First-principles data

We ran PBEsol on r2SCAN geometries on Sb on Zr's site in amorphous ZrB2 (mean over sites) (remark: not checked against measurements; a learned potential made the glass; sites were chosen for an easy hop of the host's atom) and found that its vacancy-mediated migration barrier into an adjacent Zr vacancy is 1.00 eV. When SiO2 in P42/mnm (rutile-type structure, in tension along [001], other stresses relaxed) is calculated with r2SCAN (remark: past the first instability in r2SCAN), the transverse strain along [100] at 32.5% tensile strain is -5.7 %. When Pca2₁ Hf0.5Zr0.5O2:N (3.12% anion-site substitution, 1.56% of O sites vacant for charge compensation) ((111) thin film, in-plane biaxial strain +2%, one Hf16Zr16O61N2 quasirandom supercell, homogeneous ferroelectric switching with the path passing through the tetragonal polymorph) is calculated with r2SCAN+rVV10, the average relative displacement of anions and cations on polarization reversal is 0.495 Å and the path-averaged dynamical charge of the anion is -1.95 e. When a Ga atom (bonded to 4 O; to 5 O without the defect; 2.90 Å from the defect) at interstitial H (charge -1; as H on metal; nearest metals In at 1.7 Å, Ga at 2.3 Å, Ga at 2.7 Å, Ga at 2.9 Å and Ga at 3.0 Å) in a-InGaO (In:Ga = 1:5) is calculated with r2SCAN (remark: not checked against measurements; a learned potential made the glass; usually not the lowest form at this charge; includes a lasting rearrangement of the glass; without the cell's charged background, about 0.2 eV higher per unit of positive charge; with the core hole its sign may differ), the Ga 1s BE shift (initial state only) vs. mean Ga BE of the defect-free film is -0.01 eV and the initial-state Ga 1s core-level shift (CLS) from the same atom's binding energy in the pristine structure is 0.06 eV.